bare copper(111), reaction [C2H4S]H* + RuO4 → [C2H4S]ORuO2(OH)* at a full inhibitor layer of ethanethiol (bound by EtSH → C2H5S* + ½ H2; 6.1 per nm²), cell footprint 1.48 nm² by r2SCAN+rVV10 (remark: not checked against measurements; a product has no bond to the surface, and might desorb; other bonds change too) -> ΔE_rxn (separated reactants → adsorbed products) -1.83 eV